Formula  Space group  System  Theory  E_vac − E_F [eV]
MoPtPd intermetallic  -  film, in (110) orientation,, ≈11-Å-thick layer with the outermost Pd substituted by Ag, indices in the ordered crystal's lattice basis  PBEsol  5.1
Ta5Mo  P4/mmm  (110) surface, 9.2 Å film  PBEsol  4.8